{"formula": "RuIrSr", "sg": "Imma, orthorhombic", "xc": "LDA", "density of states within about 0.2 eV of the Fermi energy [states/eV per atom]": 1.392}
{"formula": "C8H8I4", "sg": "P21/c, monoclinic", "case": "uniaxial strain ε = +3% along [010]", "xc": "HSE06+D3(BJ)", "V/N [Å3/atom]": 15.1}